AlB2-type ScB2 (P6/mmm, No. 191) by DFT-PBEsol -> density of electronic states g(E) within roughly 0.2 eV on either side of the Fermi level 0.307 states/eV per atom, average Fermi velocity 6.079 10⁵ m/s
TiVB6 (Cm) by hybrid DFT (HSE06) -> density of electronic states g(E) within roughly 0.2 eV on either side of the Fermi level 0.159 states/eV per atom, G_VRH 260.2 GPa, modulus of elasticity (Hill average) 588.6 GPa, Hill-averaged Poisson ratio 0.131, longitudinal wave velocity of the polycrystalline aggregate 11.97 km/s, transverse acoustic velocity vT in polycrystalline form 7.802 km/s
Pd2Si (P-62m, No. 189), (11-20) in-plane biaxial strain of -2% by DFT (LDA) -> density of electronic states g(E) within roughly 0.2 eV on either side of the Fermi level 0.203 states/eV per atom
Mg3RuPd2Sn3 (P-62m, No. 189) by hybrid DFT (HSE06) (remark: doubtful) -> density of electronic states g(E) within roughly 0.2 eV on either side of the Fermi level 0.382 states/eV per atom
Y5CuIn4 (P4/mmm, No. 123) by OFR2 -> density of electronic states g(E) within roughly 0.2 eV on either side of the Fermi level 0.630 states/eV per atom
Re5Si (Cmmm, No. 65) by MS-B86bl -> density of electronic states g(E) within roughly 0.2 eV on either side of the Fermi level 0.992 states/eV per atom
TaS2 (Fmm2), on the lattice of TaSe2 by r²SCAN+D3(BJ) -> density of electronic states g(E) within roughly 0.2 eV on either side of the Fermi level 0.871 states/eV per atom, average Fermi velocity 2.248 10⁵ m/s
CaLaFe4Si4 (P4/mmm), on the lattice of CaLaFe4Ge4 by hybrid DFT (HSE06) -> density of electronic states g(E) within roughly 0.2 eV on either side of the Fermi level 0.311 states/eV per atom
Ce2Co2TiGeH2 (P4mm, No. 99) by DFT-PBEsol -> density of electronic states g(E) within roughly 0.2 eV on either side of the Fermi level 1.480 states/eV per atom, electron spin polarization in an energy window around EF 2.04 %, maximum atom-resolved spin moment 0.231 μB
Fe5Ge (P-3m1) by DFT-PBEsol -> density of electronic states g(E) within roughly 0.2 eV on either side of the Fermi level 0.823 states/eV per atom, electron spin polarization in an energy window around EF -21.64 %, maximum atom-resolved spin moment 2.367 μB
Al4Ru5 (I4/mmm, No. 139) by DFT-PBEsol (remark: doubtful) -> density of electronic states g(E) within roughly 0.2 eV on either side of the Fermi level 0.720 states/eV per atom
YFeB (P4/nmm, No. 129) by PBEsol+SOC -> density of electronic states g(E) within roughly 0.2 eV on either side of the Fermi level 1.019 states/eV per atom, maximum atom-resolved spin moment 0.751 μB, magnitude of the largest atomic orbital magnetic moment 0.021 μB
Pd5Ni4 (Immm, No. 71), uniaxially strained by -2% along [100] by DFT (r2SCAN) -> density of electronic states g(E) within roughly 0.2 eV on either side of the Fermi level 0.937 states/eV per atom, electron spin polarization in an energy window around EF -69.69 %, maximum atom-resolved spin moment 0.997 μB, ΔE vs. the undeformed cell 2.904 meV/atom, σ (uniaxial, tension positive) -3.529 GPa
gamma-Nb4N3, +6.75% shear deformation between [001] and [100] by optB88-vdW -> density of electronic states g(E) within roughly 0.2 eV on either side of the Fermi level 0.382 states/eV per atom
FeRhNi4 (Amm2, No. 38) by DFT (r2SCAN) -> density of electronic states g(E) within roughly 0.2 eV on either side of the Fermi level 0.755 states/eV per atom, electron spin polarization in an energy window around EF -68.46 %, maximum atom-resolved spin moment 3.132 μB
α-Zr by WC -> density of electronic states g(E) within roughly 0.2 eV on either side of the Fermi level 1.113 states/eV per atom, average Fermi velocity 2.872 10⁵ m/s
Ta8Re (I4/mmm, No. 139) by hybrid DFT (HSE06) -> density of electronic states g(E) within roughly 0.2 eV on either side of the Fermi level 0.794 states/eV per atom
In3PAs2 (Immm, No. 71) by r²SCAN-L -> density of electronic states g(E) within roughly 0.2 eV on either side of the Fermi level 0.557 states/eV per atom
Au6In (R-3, No. 148), P = 5 GPa by DFT-PBEsol -> density of electronic states g(E) within roughly 0.2 eV on either side of the Fermi level 0.312 states/eV per atom
VTaGe (I4/mmm, No. 139) by hybrid DFT (HSE06) -> density of electronic states g(E) within roughly 0.2 eV on either side of the Fermi level 0.531 states/eV per atom
CdSn2Se3 (I4/mmm, No. 139) by DFT (LDA) -> density of electronic states g(E) within roughly 0.2 eV on either side of the Fermi level 0.080 states/eV per atom
Ta6NiPt (Pm-3, No. 200) by DFT (LDA) -> density of electronic states g(E) within roughly 0.2 eV on either side of the Fermi level 0.994 states/eV per atom
Ru3Ni2Cu (P4mm), -2.25% biaxial strain in the (001) plane, other dimensions held by EV93 -> density of electronic states g(E) within roughly 0.2 eV on either side of the Fermi level 1.206 states/eV per atom
Rb2NbCl6 (Fm-3m), on the lattice of Rb2NbBr6 by DFT (LDA) -> density of electronic states g(E) within roughly 0.2 eV on either side of the Fermi level 1.344 states/eV per atom